## InGaZnO4 in a low-density amorphous state at 5.53 g/cm³, O atom (bonded to 1 In, 1 Ga and 2 Zn; 3.74 Å from the defect) at an O vacancy with one H 2.7 Å away (charge -1; as H on metal; the missing O was bonded to 1 Ga and 2 Zn; the metals nearest to the vacant site are Ga at 1.4 Å, Zn at 1.8 Å, Ga at 2.9 Å, Zn at 3.4 Å and Ga at 3.7 Å)
DFT (r2SCAN) results
remark: not checked against measurements; a learned potential made the glass; metals trap two of the electrons, and in HSE06 such forms are almost never as stable as charge +1; without the cell's charged background, about 0.2 eV higher per unit of positive charge; with the core hole its sign may differ
initial-state O 1s binding-energy shift (relative to its element's mean in the defect-free film): -0.01 eV
initial-state O 1s binding-energy shift (relative to the same atom without the defect): -0.02 eV